Task: estimate the r2SCAN molecular dynamics result for the recoil ejection of SiCl from the surface of H-terminated Si(100)-(2×1) (initially one H per dimer atom) with 5.1 H atoms per nm² replaced by Cl (one run with SiCl recoiling as a unit at an initial 9.554 eV along the outward normal, bound to the surface by 3 Si–Si bonds, its Si starting 1.93 Å below the uppermost atom, 1.18 nm² supercell at 0 K).
Answer: largest displacement in the slab (as the SiCl comes clear) 1.41 Å